Measurements on undoped As2S3 (amorphous) find an optical gap of 2.4 eV (298 K, Tauc gap, approximate, optical absorption). r2SCAN0 predicts that a Sb substitutional on S (Sb_S) (site 5 of 6) in anorpiment (As2S3) [P-1] (sublattice concentration 1/24) has a calculated widest gap near the Fermi level of 2.395 eV, a calculated gap between filled and empty levels of 2.395 eV, a net spin moment of the cell of 1 μB and a largest spin moment on one atom of 0.404 μB.
HSE06 predicts that Ag3PTe4 [Pmn21] has a calculated smallest direct gap of 0.743 eV.
r2SCAN+SOC predicts that a Ta substitutional on Zr (Ta_Zr) in FeRuZrSc [F-43m] (sublattice concentration 1/8) (remark: doubtful) has a density of states within about 0.4 eV of the Fermi level of 0.613 states/eV per atom.
PBEsol gives a Si substitutional on Al (Si_Al) (site 2 of 4) in Al7GaP8 [P-42m] (sublattice concentration 1/14) a substitution energy of 1.5 eV.
LDA predicts that a film, in (001) orientation, of MoSi2 (thickness ~8 Å, Ge replacing the outermost Si atoms) has a calculated band gap of 0.0 eV.
optPBE-vdW gives a film, in (010) orientation, of PbInBa2P (~10 Å thick, indexed on the ordered crystal's axes) an ionization energy of 3.4 eV.
SOGGA predicts that Ga3Pt2FeU3 [P-6] (remark: doubtful) has a calculated band gap of 0.0 eV.
LDA gives a neutral Mn-on-Hf antisite defect (Mn_Hf) in Pd9MnHf2 [P4/mmm] (24-atom simulation cell) a density of states within about 0.4 eV of the Fermi level of 0.693 states/eV per atom, a spin polarisation near the Fermi level of 17.28 %, a net spin moment of the cell of 12.15 μB and a largest spin moment on one atom of 3.753 μB.
r²SCAN gives a (100)-oriented CdNaK2F6 surface [I4/m] (6.0 Å thick film) a surface energy of 0.4 J/m².
r²SCAN gives the (110) surface of TiNb3 [Fm-3m] (9.2 Å film) a surface energy of 2.1 J/m².
PBEsol gives MnIn3Zn2S8 [R-3m] a formation energy of -0.6 eV per atom.
PBEsol gives the (11-20) surface of Cs3GaF6 [R-3] (13.4 Å film) an ionization energy of 6.8 eV.